Simulation summary

With PBEsol, we obtain for a 2D sheet of S2 Se2 W1 Zr1 a work function of 5.14 eV.